First-principles data

According to r²SCAN, AgCu$_2$F$_5$ [Cmcm] has a shear modulus of 17.9 GPa, an elastic modulus (E) of 48.8 GPa, a transverse contraction ratio of 0.37, a volumetric mass density of 5.36 g/cm3, a K of 38.7 GPa and an A$_U$ of 7.1.
According to r²SCAN, LaPr$_2$NdN$_4$ [P2/m] has a hole mass along an axis tilted 2° from [10$\bar{1}$] of 0.26 m_e, a hole mass along the b-axis of 0.54 m_e and a hole mass along an axis tilted 2° from [101] of 0.56 m_e.
According to r2SCAN+rVV10, Fr$_2$Zn$_2$S$_3$ [C2/m] has a calculated direct band gap of 2.19 eV, a calculated band gap with SOC of 2.18 eV and a calculated lowest direct bandgap including spin-orbit interaction of 2.18 eV.
At the r²SCAN level, ZrNiGa$_5$ [P4/mmm] shows a size of the Ni NMR quadrupolar coupling C$_Q$ of 0.556 MHz and a highest pure quadrupole resonance frequency of nickel of 0.278 MHz.
At the r2SCAN+rVV10 level, La$_4$GaTe$_2$Se [P2/m] shows a mean La Bader volume of 24.7 Å^3, a mean Ga Bader volume of 36.9 Å^3, a mean Te Bader volume of 42.3 Å^3 and a mean Se Bader volume of 34.4 Å^3.
At the r2SCAN+U level, CuMg2F6 [P42/mnm] shows a minimum copper–fluorine bond distance d$_{min}$ of 1.94 Å and a minimum magnesium–fluorine bond distance d$_{min}$ of 1.94 Å.
At the r²SCAN level, SrCaLa$_2$Co [P4/mmm] shows a real part of the dielectric function at 633 nm of -3.9 and an imaginary part of the dielectric function at 633 nm of 16.
At the r²SCAN level, SrPdAu [C2/m] shows a R at λ = 450 nm of 43 %, a R at λ = 550 nm of 46 %, a R at λ = 633 nm of 46 % and a R at λ = 650 nm of 46 %.
According to r2SCAN+rVV10, Y$_8$SiP$_3$Te$_4$ [R$\bar{3}$m] has a density of states at the Fermi energy of 0.34 per eV per atom.
According to r2SCAN+U, CrV$_2$(PO$_4$)$_3$ [C2/c] has a bulk elastic modulus of 160 GPa.
At the r²SCAN level, NaCoSeS [R3m] shows an energy separation between the two highest valence bands of 0.00 eV.
According to r²SCAN, CaNi$_4$Ir [Cmmm] has a V/N of 14.1 Å^3/atom.
According to r2SCAN+rVV10, RbCdSb [P6$_3$/mmc] has a calculated band gap of 0.48 eV.
According to r²SCAN, Cu2NiTe4 [Imma] has a calculated band gap with SOC of 0.00 eV.
According to r²SCAN, La$_4$Ni$_5$Cu$_2$ [P2/m] has a shear modulus of 22.3 GPa, an elastic modulus (E) of 60.7 GPa, a transverse contraction ratio of 0.36, a volumetric mass density of 7.47 g/cm3, a K of 70.5 GPa and an A$_U$ of 0.68.
According to r²SCAN, Ca8In2Sn [C2/m] has a Ca 3d PDOS at E$_F$ (states/eV/Ca atom) of 0.35, an In 5s PDOS at E$_F$ (states/eV/In atom) of 0.012, an In 5p PDOS at E$_F$ (states/eV/In atom) of 0.14, a Sn 5s PDOS at E$_F$ (states/eV/Sn atom) of 0.013 and a Sn 5p PDOS at E$_F$ (states/eV/Sn atom) of 0.091.
At the r2SCAN+rVV10 level, CuC$_6$O$_6$S$_2$F$_4$·6H$_2$O [P$\bar{1}$] shows a bulk elastic modulus of 18 GPa.
According to r²SCAN, La$_3$Ru$_2$Ge$_7$ [Cmmm] has a real part of the dielectric function at 633 nm of 1.2 and an imaginary part of the dielectric function at 633 nm of 18.
According to r2SCAN+U, RaPu(PO$_4$)$_2$ [C2/c] has an average net Bader charge per Ra atom of 1.76 e, an average net Bader charge per Pu atom of 2.65 e, an average net Bader charge per P atom of 3.87 e and an average net Bader charge per O atom of -1.52 e.
According to r2SCAN+U shifted to the HSE06 gap, NiSn2F6 [C2/c] has a direct absorption onset at α = 1 μm⁻¹ of 4.43 eV, a calculated excess of the optical onset over the energy gap of 0.10 eV, a direct absorption onset at α = 10 μm⁻¹ of 4.70 eV, an absorption coefficient at 589 nm from direct transitions of 0.00 per μm and a η$_{max}$ of an ideal 0.5 μm thick solar cell (direct transitions only) of 0.0 %.
According to r²SCAN, Ti$_3$TaC$_2$ [R$\bar{3}$m] has a V/N of 13.4 Å^3/atom.
At the r²SCAN level, LiInSiO$_4$ olivine shows a minimum silicon–oxygen bond distance d$_{min}$ of 1.61 Å, a minimum indium–oxygen bond distance d$_{min}$ of 2.11 Å and a minimum lithium–oxygen bond distance d$_{min}$ of 2.15 Å.
According to r²SCAN, Sc2Rh2Ga3Ge [Cm] has an average net Bader charge per Sc atom of 1.60 e, an average net Bader charge per Rh atom of -1.26 e, an average net Bader charge per Ga atom of -0.09 e and an average net Bader charge per Ge atom of -0.40 e.
According to r2SCAN+U+rVV10, NaTlFe$_2$Cl$_8$ [C2/m] has a mean Na Bader volume of 9.2 Å^3, a mean Tl Bader volume of 33.2 Å^3, a mean Fe Bader volume of 11.2 Å^3 and a mean Cl Bader volume of 33.0 Å^3.